Computed values

PBE0-D3(BJ) on r2SCAN+rVV10 geometries gives one N2 molecule in GeO2 in non-crystalline form (remark: not checked against measurements; a learned potential made the glass) a solution energy at the most stable site (relative to the free gas, negative if bound, median of 5 cells) of -0.26 eV.